Computed values

crystal  symmetry  theory  remark  configurational energy (Cccm ordering taken as zero) [meV per atom]
HfCoNiSi₂  Cmme, orthorhombic  AM05  doubtful: it includes the strain energy of another functional's geometry  -0.846